Calculated properties

InGaZnO$_4$ (R3m) doped with hafnium to 4.9×10²⁰ atoms/cm³ (4% of the indium sites), crystal with Ga and Zn in separate layers, periodic array of neutral dopants, at the undoped r2SCAN lattice, site symmetry 3m, no spin-orbit coupling; LAK on r2SCAN geometries (remark: the same calculation in HSE06 missed its lab check; another form is close in energy, and other methods may prefer it); calculated E$_g$(charged) − E$_g$(neutral) for the undoped host with as many extra electrons in jellium: 0.006 eV; increase in the optical gap ΔE$_g$,opt (undoped host, equal electron density in jellium): 0.773 eV; optical effective mass of the undoped host with the same number of electrons added in a jellium background: 0.359 m₀; unscreened ω$_p$ of the jellium-compensated pristine host at equal electron concentration: 1.37 eV
C-type Sc$_2$O$_3$, point defect N$_\text{i}$; DFT-r2SCAN (remark: the guest may have taken a host atom's site); nitrogen Bader net charge at a total defect charge of -3: -1.71 e
C (space group Fd$\bar{3}$m, cubic), point defect In$_\text{C}$, net spin 2 μB at charge +1 and 1 μB at charge 0; DD-r2SCAN + one-dimensional multiphonon theory with HSE06 coupling (remark: the carrier changes its orbital on the way; from an extrapolated curve; other routes probably dominate; such values missed their lab check badly, and real capture can be far faster); hole capture cross section by direct multiphonon emission at 300 K for the defect in charge state 0: 2.5e-18 cm²
amorphous In-Zn oxide (In:Zn = 1:5), In atom (bonded to 6 O; 3.86 Å from the defect) at two interstitial H from a split H2 (charge 0; as one H on metal and a hydroxyl; the metals nearest to either H are Zn at 1.7 Å, Zn at 1.7 Å, Zn at 2.3 Å, Zn at 2.4 Å and Zn at 2.6 Å); HSE06 on r2SCAN geometries (remark: such values missed their lab check, which had only other elements; a learned potential made the glass); ¹¹⁵In quadrupolar coupling constant C_Q: 153 MHz
O-adsorbed Ir(111) (θ = 5.2 O/nm², initially adsorbate-free surface), 0.76 nm² cell; r2SCAN+rVV10 (remark: from a provisional projection); average O-Ir ICOHP for added O at an fcc hollow site bonded to 3 Ir: -3.29 eV; ICOBI_avg(O–Ir) for fcc-hollow O adatoms each bound to 3 Ir: 0.44
clean amorphous Al$_2$O$_3$ surface, C atom (in CF; bonded to F, and to O and Al of the surface) of reacted CF2 (split into CF (on Al and O) and F (on Al)), coverage 0.90 per nm²; HSE06 ΔSCF on r2SCAN+rVV10 geometries (remark: not checked against measurements; one small patch, and a learned potential made the glass; other products may be lower; less sure, as electrons probably drifted into a level that the hole pulls down); ΔE$_B$(C 1s) relative to C bound to 2 F in CF$_2$(g): -3.02 eV
Mo-site Al substitution at the coincidence interface joining tetragonal MoSi$_2$(110) to TiN(001), substituting on the most compressed Mo site, one solute atom per 1.06 nm², matched at 6:12 surface cells, rotated by 1.7°, TiN strained by 2.7% and -3.8%; DFT-r2SCAN (remark: not checked against measurements; an idealized interface, with no sites tried inside the TiN; a lower, rearranged form isn't counted); solute binding energy relative to a substitutional site in bulk MoSi$_2$, negative if bound: -0.49 eV
amorphous gallium zinc oxide with an atomic Ga:Zn ratio of 5:1, O atom (neighbours Ga at 1.80 Å (which has 4 O), Ga at 1.83 Å (4 O), Zn at 2.03 Å (5 O)), defect-free, quenched sample 7; HSE06 ΔSCF on r2SCAN geometries (remark: not checked against measurements; a learned potential made the glass); O 1s binding energy relative to the average for oxygen in the defect-free film: -0.44 eV